Benchmark for Co4Ta4Si7 (I4/mmm)

Lattice constant c
- calculated, GGA-PBE: 4.97 Å
- lab: 4.962 Å (Co4Zr4Ge7 type)

Lattice constant a
- calculated, GGA-PBE: 12.55 Å
- lab: 12.524 Å (Co4Zr4Ge7 type)